According to transition-state theory on r2SCAN+rVV10, a single Mo adatom on the W_0.75Mg_0.25 top layer of W(110) (remark: not checked against measurements; the added element's arrangement is assumed) has a site-to-site jump frequency per path along the easiest direction at 25 °C of 1.4e-23 s⁻¹, a site-to-site jump frequency per path along the easiest direction at 100 °C of 2.4e-16 s⁻¹, a site-to-site jump frequency per path along the easiest direction at 250 °C of 4.4e-08 s⁻¹ and a site-to-site jump frequency per path along the easiest direction at 400 °C of 0.0017 s⁻¹. According to r2SCAN+rVV10, the ligand transfer O* + SOCl2 → O-SOCl* + Cl*, which hands Cl to a top Ni atom (originally bonded to 5 O) on NiO (100) surface, no adsorbates (1.38 nm² cell) (remark: a surface atom is also pulled from its site) has a zero-point vibrational energy correction to the adsorption energy before reaction of 0.04 eV. At the ωB97X-D3(BJ) level, the transition state of the gas-phase ligand exchange WO2Cl2 + Zn(C2H5)2 → WO2(C2H5)Cl + Zn(C2H5)Cl (singlet path) shows a bond-forming Zn···Cl distance of 3.09 angstrom and a MBO(Zn···Cl) for the bond being formed of 0.04. According to RPBE, O(ads) on bare Cu(110), atomic adsorption (coverage 0.93 per nm²) has a shortest O(adsorbate)-Cu(surface) bond length of 2.07 angstrom. At the ωB97M-V//ωB97X-D3(BJ) level, gaseous GeO2 (name: germanium dioxide) shows an IE_v of 12.07 eV. At the HSE level, an O vacancy near the interface between monoclinic ZrO<sub>2</sub>(001) and amorphous SiO<sub>2</sub>, ZrO<sub>2</sub> on top (0.6 Å into the amorphous SiO2 from interface 1, at a site bonded to 1 Si + 1 Zr) (remark: one site in one model; this method missed its lab check; includes rebonding) shows a mass-weighted structural difference between the equilibrium geometries in charge states +2 and 0 of 13.0 amu^½ Å. According to HSE, sulfur at the oxygen position (S<sub>O</sub>) in ordered Hf<sub>0.5</sub>Zr<sub>0.5</sub>O<sub>2</sub> in P-1 (an ordered alloy, on the 2i site with 1 Hf + 2 Zr + 1 O neighbours at a mean 2.20 Å) (remark: this charge state isn't settled) has a shortest S–O bond length, q = +6 of 1.51 angstrom, a S displacement from the ideal lattice site, charge state +6 of 1.34 angstrom, a shortest S–O bond length, q = +4 of 1.62 angstrom, a S displacement from the ideal lattice site, charge state +4 of 1.94 angstrom, a shortest S–O bond length, q = +2 of 1.69 angstrom and a S displacement from the ideal lattice site, charge state +2 of 1.40 angstrom. According to optB88-vdW//rev-vdW-DF2, the reaction AlH3(N(CH3)3)* → AlH2(N(CH3)3)* + H* on Al/Ni-terminated NiAl(110) precovered with 4.3 CO per nm² (0.94 nm² cell) (remark: the same calculation in rev-vdW-DF2 missed its lab check on clean surfaces' barriers) has an activation energy from the adsorbed reactant of 0.16 eV, a transition-state energy relative to the gas-phase reactant of -1.87 eV and a difference in gas-referenced transition-state energy between the covered and clean surfaces (covered − clean) of -0.16 eV. According to r2SCAN+rVV10, Li on Zn's site in ZnTe in F-43m has a Bader charge of the Li atom in charge state -1 of 0.86 e. At the rev-vdW-DF2//r2SCAN+rVV10 level, NH<sub>3</sub> on an initially clean (110) surface of GaSb (coverage 0.63 per nm², intact) (remark: the same calculation in r2SCAN+rVV10 missed its lab check) shows an adsorption energy, defined as E(adsorbate/surface) − E(surface) − E(free adsorbate) of -1.02 eV. According to HSE, interstitial oxygen (O<sub>i</sub>) in ZnGaInO<sub>4</sub> in P2/m (Ga and Zn ordered in rows, charge +1, spin 1/2, about Cs symmetry, nucleus: O with 1 Zn at 2.00 Å and 3 In at 2.15 to 2.18 Å, 3.8 Å from the atom with the most spin, mean of 2 alike) (remark: the state is in doubt) has a N<sub>p</sub>↑ − N<sub>p</sub>↓ in the atom's PAW sphere of 0.023 electrons. At the HSE06-D3(BJ)//r2SCAN+rVV10 level, the reaction O-H* + MoF6 → O-MoF5* + HF at a full inhibitor layer of bis(dimethylamino)dimethylsilane (bound by SiMe2(NMe2)2 + H* → SiC4H12N* + C2H7N; 2.1 per nm²) on amorphous SiO2 with 4.1 OH per nm² (1.45 nm² cell) (remark: not checked against measurements; its electronic state is in doubt; one patch of a glass that a learned potential made; the slab has a lower form) shows a ΔE<sub>TS</sub> (vs. separated reactants) of 1.04 eV, an E<sub>a</sub> from the adsorbed state of 1.55 eV and a reaction energy to the fully separated products, referenced to the separated reactants of 0.28 eV. According to LAK on r2SCAN geometries, an In atom (bonded to 5 O at 2.06 to 2.23 Å) in a-In-Zn-O (cation ratio In:Zn = 1:2) (defect-free, quenched sample 2) (remark: such values missed their lab check, which had only other elements; a learned potential made the glass) has a ¹¹⁵In quadrupolar coupling constant C_Q of -110 MHz. According to HSE06 (relaxed in HSE06), F on O's site in amorphous In-Ga-Zn oxide (In:Ga:Zn = 4:2:3) (remark: a learned potential made the glass; not checked against measurements; some of its traps are shallow in r2SCAN, and may ionise in a larger cell) has a standard deviation of the (+1/-1) charge transition level over sites of 0.20 eV. At the PBEsol (partly with r2SCAN force constants) + T-matrix and Boltzmann transport level, carbon at the boron position (C<sub>B</sub>) in cubic BN (charge -1, C relaxed off the site, no free-carrier scattering, 1e20 defects/cm³) (remark: the same calculation in r2SCAN missed its lab check on dopants that give free carriers; the defect's scattering is probably a little low) shows a lattice thermal conductivity κ<sub>L</sub> at room temperature including only the force-constant perturbation of the defect of 467 W m-1 K-1. At the HSE level, a vacancy of Hf in monoclinic HfO2 in P21/c (in its lowest form at each charge) (remark: a doubtful state; not checked against measurements) shows a ΔE^f (q = -4, E<sub>F</sub> = E<sub>v</sub>, hydrostatic, ΔV/V<sub>0</sub> = -1.5%) of 200 meV, a ΔE^f (q = -4, E<sub>F</sub> = E<sub>v</sub>, hydrostatic, ΔV/V<sub>0</sub> = +1.5%) of -172 meV, a formation enthalpy change of the defect in charge state -4 with -2% equibiaxial strain in the (001) plane, Fermi energy at the valence-band edge of 619 meV, a formation enthalpy change of the defect in charge state -4 with +2% equibiaxial strain in the (001) plane, Fermi energy at the valence-band edge of -581 meV, a formation energy relative to the unstrained crystal at -1% strain under [100] uniaxial stress, charge -4, Fermi energy at the valence band edge of 195 meV and a formation energy relative to the unstrained crystal at +1% strain under [100] uniaxial stress, charge -4, Fermi energy at the valence band edge of -205 meV. According to transition-state theory with Eckart tunneling on ωB97M-V//ωB97X-D3(BJ), the gas-phase ligand exchange TiBr4 + SiH2Cl2 → TiBr3Cl + SiH2BrCl (remark: not checked against measurements) has a log10(k<sub>∞</sub>/cm³ molecule⁻¹ s⁻¹) at 100 °C of -29.6, a log10(k<sub>∞</sub>/cm³ molecule⁻¹ s⁻¹) at 200 °C of -26.4, a log10(k<sub>∞</sub>/cm³ molecule⁻¹ s⁻¹) at 300 °C of -24.3 and a log10(k<sub>∞</sub>/cm³ molecule⁻¹ s⁻¹) at 400 °C of -22.8. According to rev-vdW-DF2, the reaction CH3C(C)(CH3)NH2* → CH3C(C)CH3* + NH2* on Rh(111) (remark: not checked against measurements) has a reaction energy at infinite separation of the adsorbed species of -0.24 eV. At the r2SCAN on HSE06 geometries level, the nitrogen–nitrogen complex (N<sub>O</sub>–N<sub>O</sub>) in monoclinic Ga<sub>2</sub>O<sub>3</sub> (charge -1, spin 1/2, on the O site with 3 Ga at a mean 1.87 Å and the O site with 3 Ga at a mean 1.87 Å, about C2h symmetry, nucleus: N with 3 Ga at 1.85 to 1.90 Å, part of the defect and with the most spin, mean of 2 alike) (remark: this charge is never the stable one; in a test radical the isotropic part was over 25% off the all-electron value) shows a ¹⁴N Fermi contact hyperfine constant of 62.1 MHz and a ¹⁴N dipolar HFCC A<sub>dip</sub> (A∥ = A<sub>iso</sub> + 2A_dip) of 24.3 MHz. According to harmonic transition-state theory on optB88-vdW//rev-vdW-DF2, the loss of one F atom from adsorbed RuF<sub>2</sub> to the Ru(0001) surface, leaving RuF* and F* (remark: the same calculation in rev-vdW-DF2 missed its lab check on barriers) has a log10(k<sub>f</sub>/s⁻¹) at 200 °C of 11.5, a log10(k<sub>f</sub>/s⁻¹) at 300 °C of 11.7, a log10(k<sub>f</sub>/s⁻¹) at 400 °C of 11.9 and a log10 of the reverse reaction rate per site in s⁻¹ at unit coverages and 300 °C of 7.9. According to rev-vdW-DF2, gaseous Mo2Cl10 (from the crystal with space group C2/m, 3 formula units per primitive cell) has a net dipole moment of 0.00 D, a lowest harmonic frequency of 39 1/cm and a ⟨Mo–Cl⟩ of 2.356 angstrom. According to HSE, the germanium–vacancy complex (Ge<sub>Al</sub>–V<sub>Al</sub>) in w-AlN (in its lowest form at each charge) (remark: not checked against measurements) has a lowest diagonal component of the elastic dipole tensor in its principal axes, for charge state -1 and a Fermi level at the valence band edge (positive if it swells the crystal) of -4.2 eV, a middle principal elastic dipole moment at charge -1, Fermi level at VBM (sign convention: positive expands the crystal) of 11.1 eV and a highest elastic dipole principal value for the defect with charge -1, Fermi level at the top of the valence band (expansion positive) of 11.3 eV. At the ωB97M-V//ωB97X-D3(BJ) level, the gas-phase dissociative ionization e⁻ + SnMe2(OMe)2 → SnMe2(OMe) + OCH3⁺ (rearranged) + 2 e⁻ (remark: not checked against measurements) shows a thermochemical onset at 0 K of 10.60 eV. According to B2GP-PLYP-D3(BJ)//ωB97X-D3(BJ), the gas-phase ion-pair dissociation e⁻ + CH<sub>2</sub>FO → CH<sub>2</sub>F⁺ + O⁻ + e⁻ (parent molecule: fluoromethoxy radical) (remark: not checked against measurements) has a thermochemical onset at 0 K of 11.87 eV.